{"compound": "beta-Si3N4", "system": "magnesium interstitial, +2 charge state, 1 × 10²⁰ defects per cm³, excluding scattering by free carriers, isotropic average", "method": "r2SCAN + T-matrix and Boltzmann transport", "remark": "this method missed its lab check on dopants that give free carriers; the defect's scattering is probably a little low; this method makes the pure crystal's conductivity far too high; rough, as an atom is too loosely held to be harmonic", "lattice thermal conductivity at 200 K [W/(m K)]": 225, "lattice thermal conductivity at 400 K [W/(m K)]": 106, "lattice thermal conductivity at 600 K [W/(m K)]": 68.5}